DFT results

BEEF-vdW against the same mixture run on Nd₁₂ScMg₄₅ (R3m, #160), compare: mixture finished: ΔE vs. competing-phase mixture (BEEF-vdW) = 31 meV/atom
BEEF-vdW against the same mixture relaxed again run on MnPdTe (F4̄3m, #216), compare: mixture finished: ΔE vs. competing-phase mixture (BEEF-vdW) = 95 meV/atom
BEEF-vdW against the same mixture run on Ni2Ge (Pnma), compare: mixture finished: ΔE vs. competing-phase mixture (BEEF-vdW) = -3 meV/atom
BEEF-vdW against the same mixture relaxed again run on LaWB4 (Cmmm), compare: mixture finished: ΔE vs. competing-phase mixture (BEEF-vdW) = 24 meV/atom
BEEF-vdW against the same mixture relaxed again run on GaHf₂AsSeS (P4̄m2, #115), compare: mixture finished: ΔE vs. competing-phase mixture (BEEF-vdW) = 64 meV/atom
BEEF-vdW against the same mixture relaxed again run on Zr4As3 (I-43d), compare: mixture finished: ΔE vs. competing-phase mixture (BEEF-vdW) = 40 meV/atom
BEEF-vdW against the same mixture relaxed again run on Mg2Zr6N9 (C2/m), compare: mixture finished: ΔE vs. competing-phase mixture (BEEF-vdW) = 22 meV/atom
BEEF-vdW against the same mixture relaxed again run on TiTa4Si2Sb (I4/mcm), compare: mixture finished: ΔE vs. competing-phase mixture (BEEF-vdW) = 57 meV/atom
BEEF-vdW against the same mixture relaxed again run on ScAg3 (I4/mmm), compare: mixture finished: ΔE vs. competing-phase mixture (BEEF-vdW) = 34 meV/atom
BEEF-vdW against the same mixture relaxed again run on ThB2O5 (P3121), compare: mixture finished: ΔE vs. competing-phase mixture (BEEF-vdW) = -17 meV/atom
BEEF-vdW against the same mixture relaxed again run on W₆Re₂PtC₇ (P6̄m2, #187), compare: mixture finished: ΔE vs. competing-phase mixture (BEEF-vdW) = 59 meV/atom
BEEF-vdW against the same mixture relaxed again run on Li₁₁Ti₂₄N₃₆ (P2/m, #10), compare: mixture finished: ΔE vs. competing-phase mixture (BEEF-vdW) = 46 meV/atom
BEEF-vdW against the same mixture relaxed again run on PbCu16In8B7Se31Cl (P1), compare: mixture finished: ΔE vs. competing-phase mixture (BEEF-vdW) = 75 meV/atom
BEEF-vdW against the same mixture relaxed again run on Hf₃Si₄AsTe (Cmcm, #63), compare: mixture finished: ΔE vs. competing-phase mixture (BEEF-vdW) = 7 meV/atom
BEEF-vdW against the same mixture relaxed again run on Mn₃Ni₃Al₂ (R3m, #160), compare: mixture finished: ΔE vs. competing-phase mixture (BEEF-vdW) = 19 meV/atom
BEEF-vdW against the same mixture relaxed again run on Y₅Pd₁₄ (P1̄, #2), compare: mixture finished: ΔE vs. competing-phase mixture (BEEF-vdW) = 39 meV/atom